* ScSiIO₆ (#149): DFT (r2SCAN) (remark: doubtful: two programs disagree under PBEsol) average nearest-neighbour interatomic distance 1.892 Å
* CaIr₂Pb₇ (#139), on the lattice of CaIr2In7: DFT (r2SCAN) average nearest-neighbour interatomic distance 2.861 Å, mean radius of the first coordination shell around the lead site 3.045 Å
* Ca₄Te₃S (#221), on the lattice of Sr4Te3S: DFT (r2SCAN) average nearest-neighbour interatomic distance 3.286 Å, Ca-site bond length averaged over the 6 nearest neighbours 3.286 Å
* NiAuAg₃In (#187), on the lattice of NiAuCu3In: DFT (r2SCAN) average nearest-neighbour interatomic distance 2.520 Å, mean radius of the first coordination shell around the silver site 2.761 Å
* TaNbC₂ (#156), on the lattice of TaNbN2: DFT (r2SCAN) average nearest-neighbour interatomic distance 2.044 Å, C-site bond length averaged over the 4 nearest neighbours 2.058 Å
* Hf₅Ni₃ (#123), on the lattice of Ti5Ni3: DFT (r2SCAN) average nearest-neighbour interatomic distance 2.582 Å, mean radius of the first coordination shell around the hafnium site 2.811 Å
* NbTa₈ (#139), on the lattice of NbW8: DFT (r2SCAN) average nearest-neighbour interatomic distance 2.752 Å, Ta-site bond length averaged over the 8 nearest neighbours 2.760 Å
* Hf4AlC3 (P63/mmc), +1% biaxial strain in the (11-20) plane, other dimensions held: DFT (r2SCAN) average nearest-neighbour interatomic distance 2.357 Å, minimum first-shell coordination distance d_min of C 2.228 Å, distance from carbon to the furthest atom in its first coordination sphere 2.401 Å
* CaScAgTe₃ (#63), on the lattice of SrScAgTe3: DFT (PBEsol) average nearest-neighbour interatomic distance 2.865 Å, Ca-site bond length averaged over the 10 nearest neighbours 3.458 Å
* BaNb₃O₈ (#11), on the lattice of BaV3O8: DFT (PBEsol) average nearest-neighbour interatomic distance 1.883 Å, mean radius of the first coordination shell around the niobium site 1.846 Å
* Ni₂Cu₇ (#71), on the lattice of Ag2Cu7: DFT (PBEsol) average nearest-neighbour interatomic distance 2.555 Å, Ni-site bond length averaged over the 11 nearest neighbours 2.558 Å
* Hg2AlBi5 (Cm), on the lattice of Hg2InBi5: DFT (PBEsol) average nearest-neighbour interatomic distance 2.990 Å, Al-site bond length averaged over the 8 nearest neighbours 3.201 Å
* CaLa₂Ni₄Ga₂ (#12), +0.75% shear strain between [001] and [010]: DFT (r2SCAN) average nearest-neighbour interatomic distance 2.571 Å, minimum first-shell coordination distance d_min of Ga 2.374 Å, distance from gallium to the furthest atom in its first coordination sphere 2.535 Å
* Ta₄Mn₃ (#139), on the lattice of Ta4Mo3: DFT (r2SCAN) average nearest-neighbour interatomic distance 2.765 Å, Mn-site bond length averaged over the 8 nearest neighbours 2.769 Å
* Ba₂IrPtIn₄ (#38), +2% uniaxial strain along [010], other dimensions held: DFT (r2SCAN) average nearest-neighbour interatomic distance 2.895 Å, minimum first-shell coordination distance d_min of Ba 3.128 Å, distance from barium to the furthest atom in its first coordination sphere 3.787 Å
* LiMnAu₂ (#225), spins tetrahedral: DFT (PBEsol) average nearest-neighbour interatomic distance 2.692 Å